Calculated properties

Task: estimate the DFT (LDA) result for Ruddlesden-Popper Ca5Hf4O13 (stress-free, space group Cmc21, the ideal Ruddlesden-Popper cell's axes a ≤ b, single domain at 0 K and fixed strain) (remark: not checked against measurements).
Answer: static permittivity along a 22.6, static permittivity along b 22.6 and static permittivity along c 24.8

Q: What does r2SCAN+rVV10 give for a surface Hf atom (bonded to 4 O and 2 H; 0.8 Å below the adsorbate-free surface's top heavy atom) beside reacted Si2H6 (split into H5Si2 (on Hf and O) and H (on Hf)) on clean (001)-oriented monoclinic HfO2 surface (surface coverage 0.95 nm⁻²) (remark: the surface is metastable, as it has a lower form; other products may be lower)?
A: The shortest bond length Hf-O is 1.91 Å, the longest bond length Hf-O is 2.12 Å, the shortest bond length Hf-H is 1.97 Å and the longest bond length Hf-H is 2.18 Å.

Q: What does ωB97M-V/SMD//B3LYP-D4 give for the first transition state in the aqueous cleavage of the Si-O bond of Si(CH3)(OH)2-OH (a cluster model of a low-k organosilicate) by acid hydrolysis with H3O⁺ (3 further explicit waters, etchant at 1 mol/L, associative path; at this point: Si-O forms and H transfer)?
A: The Si-O Wiberg bond order (bond to the leaving group) is 0.52, the intrinsic atomic orbital charge on the central Si is 1.81 e, the intrinsic atomic orbital charge on the leaving O is -0.74 e and the Si-O Wiberg bond order (forming bond) is 0.22.

Q: What does ωB97X-D3(BJ) give for gaseous RhH(Me-amd)(GeH3)(CO) (Me-amd: N,N'-dimethylacetamidinate)?
A: The dipole moment is 3.90 D.

Q: What does PBEsol on r2SCAN geometries give for vacancy-mediated migration of Ag in hexagonal HfB2 (hafnium boride) (space group P6/mmm, hexagonal) (at a Hf lattice site with a paired Hf vacancy, rich limits bounded by the pure elements or by spontaneously forming vacancies, no competing compounds included) (remark: the same calculation in r2SCAN missed its lab check; may not be converged with the cell's size; diffusion in real samples may be far faster)?
A: The activation energy of diffusion with equilibrium vacancies (Hf-rich) is 10.33 eV and the activation energy of diffusion with equilibrium vacancies (B-rich) is 7.09 eV.

Task: estimate the DFT-r2SCAN result for an O vacancy near the interface of orthorhombic HfO2(100) on amorphous Al2O3 (5.9 Å into the orthorhombic HfO2 from interface 1, at a site bonded to 3 Hf) (remark: one site in one model; the same calculation in HSE06 missed its lab check).
Answer: effective correlation energy U (charge 0) 1.05 eV and effective correlation energy U (charge -1) -0.12 eV

Q: What does G0W0@ωB97X-D3(BJ)//ωB97X-D3(BJ) give for gaseous PF4 (name: phosphorus tetrafluoride) (remark: not checked against measurements)?
A: The binding energy of occupied level 7 (counted from the highest, with levels of like energy grouped) is 18.0 eV, the binding energy of occupied level 8 (counted from the highest, with levels of like energy grouped) is 18.4 eV, the binding energy of occupied level 9 (counted from the highest, with levels of like energy grouped) is 19.3 eV, the binding energy of occupied level 10 (counted from the highest, with levels of like energy grouped) is 20.0 eV, the binding energy of occupied level 11 (counted from the highest, with levels of like energy grouped) is 20.3 eV and the binding energy of occupied level 12 (counted from the highest, with levels of like energy grouped) is 23.3 eV.

Q: What does r2SCAN+rVV10 give for single V atom on freestanding monolayer 1H-WSe2 with one W and its six coordinating Se atoms removed (remark: this method missed its lab check; includes a lasting relaxation of the sheet; the empty opening is metastable)?
A: The binding energy (at its deepest site, against the free atom, positive if bound) is 6.53 eV, the energy relative to the free atom (at the transition state for passing through) is -5.54 eV, the energy relative to bulk V (at its deepest site) is -1.62 eV, the energy relative to bulk V (at the transition state for passing through) is -0.63 eV, the energy relative to an adatom on the pristine sheet (at its deepest site) is -4.98 eV and the energy relative to an adatom on the pristine sheet (at the transition state for passing through) is -4.00 eV.

Task: estimate the DD-PBE0 on HSE06 geometries result for F incorporated on the O sublattice paired with Y incorporated on the Zr sublattice in HfZrO4 (hafnium zirconium oxide) (space group Pc, monoclinic) (polar orthorhombic phase, Hf and Zr in alternate (001) planes, charge -1, spin 1/2, on the O site with 1 Hf and 2 Zr at a mean 2.11 Å, about C1 symmetry, nucleus: Hf with 7 O at 2.05 to 2.25 Å, 3.24 Å from the atom with the most spin) (remark: hardly checked against measurements for such a metal; this charge is never the stable one; the isotropic part lacks core polarization).
Answer: isotropic ¹⁷⁷Hf hyperfine coupling a -7.52 MHz and axial ¹⁷⁷Hf hyperfine coupling b (A∥ = a + 2b) 2.55 MHz

Task: estimate the ωB97M-V//r2SCAN+rVV10 result for WCl5 at the mono-H-terminated Si(110) surface, one H per topmost Si (not dissociated, surface concentration 0.80E14 cm-2) (remark: not checked against measurements).
Answer: adsorption energy (negative if bound) -0.50 eV

Task: estimate the dielectric-dependent range-separated hybrid r2SCAN result for 4% biaxially tensile-strained free-standing ML 2H-WSe2 containing one P_Se defect (remark: a charge is only barely stable; such values missed their lab check).
Answer: transition level above valence band (+1/0) 0.06 eV, transition level below conduction band (+1/0) 1.90 eV and transition level relative to the vacuum level (+1/0) -5.79 eV

Task: estimate the ωB97X-D3(BJ) result for the post-reaction complex of the abstraction ReF6 + SiCl3 → ReF5 + SiCl3F in the gas phase (S = 1).
Answer: entropy at 298 K and 1 bar relative to the separated reactants -154.6 J/(mol K), Re-Cl distance (additional bond between the two reactants) 2.54 Å, Re-Cl Mayer bond order (additional bond between the two reactants) 0.38, total Hirshfeld charge on the first reactant's atoms -0.44 e and net spin population on the first reactant's atoms 1.97